Simulation summary

regular-density glassy SiO₂ (structure created by bond switching), reaction Si-O + HF → Si-F + H-O of one molecule with one Si-O bond, 3 typical bonds, averaged | rev-vdW-DF2 on r²SCAN+rVV10 geometries (remark: barely checked against measurements; the glass is a bond-switching model; probably about 0.2 eV too low, to judge by coupled cluster on molecules) | transition-state energy (relative to the free gas and the empty glass): 1.14 eV | activation barrier (from the molecule's lowest state beside the bond): 1.44 eV
clean Ru(0001) surface, reaction Ru(dmbd)(CO)3 → C9H9O3Ru* + H* (by C-H scission; Ru(dmbd)(CO)3 = tricarbonyl(2,3-dimethylbutadiene)ruthenium) at a full inhibitor layer of bis(dimethylamino)dimethylsilane (bound by SiMe2(NMe2)2 → SiC6H17N2* + ½ H2; 1.9 per nm²), 1.57 nm² periodic slab model | optB88-vdW//r²SCAN+rVV10 (remark: not checked against measurements; an unconfirmed saddle; the inhibitors move aside, over an unknown barrier) | transition-state energy (relative to the separated reactants): 0.74 eV | activation barrier (from the adsorbed state): 1.43 eV | shift of the transition-state energy by the inhibitor (inhibited less uninhibited surface, each at its best site): 3.61 eV
amorphous Si₃N₄ surface with 4.3 NH₂ nm⁻² and 4.3 NH nm⁻², reaction [CHO2]* + MoO2Cl2 → Cl* + [CHO2]MoO2Cl at a full inhibitor layer of HCOOH (bound by HCOOH + NH2* → CHO2* + NH3; 4.3 per nm²), 1.16 nm² periodic slab model | r²SCAN+rVV10 (remark: not checked against measurements; from a constrained structure, not a true saddle; its edge-sharing tetrahedra may be unusually reactive; one patch of a glass that a learned potential made; the slab has a lower form) | transition-state energy (relative to the separated reactants): -0.52 eV | activation barrier (from the adsorbed state): 0.47 eV